Computed values

A neutral S vacancy (next to 2 Hf and 1 Ti) in a sheet of ordered Hf<sub>0.5</sub>Zr<sub>0.25</sub>Ti<sub>0.25</sub>S<sub>2</sub> (36 atoms per supercell, pure elements as reference) was studied in PBE (remark: doubtful: it includes the strain energy of another functional's geometry), where its formation energy equals 2.67 eV.
A neutral Hf-on-Ti antisite defect in HfTi<sub>2</sub>Si<sub>3</sub>C<sub>6</sub> (P31m, #157) (36 atoms per supercell, pure elements as reference) was studied in PET-OMat-S (machine-learned potential), where its formation energy equals 0.30 eV.